derived from HSE06, and from the study of doping limits (r2SCAN, against HSE06's band edges) predicts that orthorhombic BaYCuSe<sub>3</sub> [Cmcm, orthorhombic] has an energy difference between the n-type and p-type doping limits of 1.78 eV.

derived from HSE06, and from the study of doping limits (r2SCAN+rVV10, against HSE06's band edges) gives orthorhombic HfGeTe<sub>3</sub> [Pnma, orthorhombic] an energy difference between the n-type and p-type doping limits of 0.97 eV.

derived from HSE06, and from the study of doping limits (r2SCAN, against HSE06's band edges) gives InAlSe3 [P61] an energy difference between the n-type and p-type doping limits of 2.01 eV.

derived from HSE06, and from the study of doping limits (r2SCAN, against HSE06's band edges) predicts that ZnO [F-43m] has an energy difference between the n-type and p-type doping limits of 4.46 eV.